Simulation summary

| Compound | Space group | Method | Result |
|---|---|---|---|
| SrHfAu2Ga2 | P-6m2, no. 187 | DFT (PBEsol) | intrinsic resistivity at 300 K 21 micro-ohm cm |
| ScAsO3 | R3m, no. 160 | r2SCAN meta-GGA | CBM effective mass 1.16 m_0 |